F_O defect in amorphous InGaZnO4, host O site with Ga/Zn/In/In neighbours originally at 1.90/2.13/2.18/2.25 Å | HSE06 (relaxed in HSE06) (remark: a learned potential made the glass; not checked against measurements; one site in one model) | E_CBM - E(+1/−1) -0.52 eV
N_O in amorphous In-Ga-Zn-O (In:Ga:Zn = 1:1:2), 4-fold O site, pre-defect distances 1.97/2.07 Å to Zn and 2.13/2.29 Å to In | HSE06 (relaxed in HSE06) (remark: a learned potential made the glass; not checked against measurements, and a related check on crystals missed; one site in one model) | E_CBM - E(+1/0) 1.14 eV | E_CBM - E(0/−1) 1.04 eV | E(+1/−1) - E_VBM 1.38 eV | E(+1/0) - E_VBM 1.33 eV | E(0/−1) - E_VBM 1.42 eV
one F atom replacing one O atom in amorphous In-Zn oxide (In:Zn atomic ratio 1:2), on a fourfold-coordinated O site with Zn (1.92, 1.99, 2.08 Å) and In (2.10 Å) neighbors in the pristine host | hybrid DFT (HSE06) (remark: a learned potential made the glass; not checked against measurements; one site in one model; a lower form of another sort isn't counted) | E_CBM - E(+1/−1) -0.94 eV
N on O's site in amorphous In-Ga-Zn oxide (In:Ga:Zn = 1:4:1), at an O site originally bonded to Ga at 1.82 Å, Ga at 1.83 Å, Zn at 2.02 Å | DFT (r2SCAN) (remark: a learned potential made the glass; not checked against measurements, and a related check on crystals missed; the RPA puts such levels lower in energy; one site in one model; includes a lasting rearrangement of the glass; in a larger cell the conduction band may take its electrons) | E_CBM - E(+1/−1) 0.72 eV
F_O defect in amorphous In2O3, site mean | HSE06 (relaxed in HSE06) (remark: a learned potential made the glass; not checked against measurements; some sites trap no further electrons; some of its traps are shallow in r2SCAN, and may ionise in a larger cell) | E_CBM - E(+1/−1) -1.15 eV
interstitial O2 molecule in amorphous In-Ga-Zn oxide (In:Ga:Zn = 10:1:1), void-adjacent site, q = 0 geometry: triplet O2, d(O–Zn) = 2.49 Å, no metal bond on the second O | DFT (r2SCAN) (remark: a learned potential made the glass; not checked against measurements, and a related check on crystals missed; one site in one model; includes a lasting rearrangement of the glass) | E_CBM - E(0/−2) 0.38 eV | E_CBM - E(0/−1) 0.15 eV | E_CBM - E(−1/−2) 0.62 eV
an O vacancy in amorphous In-Ga oxide (In:Ga = 3:1), mean over 3 sites with 1 In + 2 Ga around the O site | hybrid DFT (HSE06) (remark: a learned potential made the glass; not checked against measurements; the RPA puts such levels lower in energy; leaves out sites that trap nothing; some of its traps are shallow in r2SCAN, and may ionise in a larger cell) | E_CBM - E(+2/0) -0.45 eV | EC − ε(+2/0) after any downhill hop in each charge state -0.63 eV | +2/0 charge transition level below the conduction-band edge, without any site change between charge states -0.29 eV
oxygen vacancy in 3:1:2 amorphous In-Ga-Zn oxide (In:Ga:Zn cation ratio), 168-atom supercell, sample 3 | HISS (remark: a learned potential made the glass; not checked against measurements) | energy separation EC − ET for the +2/0 transition between the lowest-energy sites of the two charge states -0.06 eV
interstitial O2 molecule in amorphous In-Ga-Zn oxide (In:Ga:Zn = 3:1:1), void-adjacent site where it sits as triplet O2 in charge state 0, neither O bonded to a metal | HSE06 (relaxed in HSE06) (remark: a learned potential made the glass; not checked against measurements, and a related check on crystals missed; one site in one model) | E_CBM - E(0/−2) 0.20 eV | E_CBM - E(0/−1) 0.45 eV | E_CBM - E(−1/−2) -0.05 eV
N on O's site in amorphous In-Zn oxide (In:Zn = 1:5), mean over sites | HSE06 (relaxed in HSE06) (remark: a learned potential made the glass; not checked against measurements, and a related check on crystals missed; the RPA puts such levels lower in energy) | E_CBM - E(+1/−1) 0.61 eV
interstitial H in amorphous In-Ga-Zn oxide (In:Ga:Zn = 3:2:1), mean over sites | DD-PBE0 (remark: a learned potential made the glass; not checked against measurements) | charge transition level ε(+1/-1) below the CBM with the -1 state restricted to the hydride -0.65 eV
N on O's site in amorphous In-Zn oxide (In:Zn = 1:3), at an O site originally bonded to Zn at 1.95 Å, Zn at 2.00 Å, Zn at 2.03 Å, In at 2.05 Å | hybrid DFT (HSE06) (remark: a learned potential made the glass; not checked against measurements, and a related check on crystals missed; a single hole may be bound too weakly; one site in one model) | E_CBM - E(+1/0) 0.50 eV | E_CBM - E(0/−1) 0.97 eV | E(+1/0) - E_VBM 1.48 eV | E(0/−1) - E_VBM 1.00 eV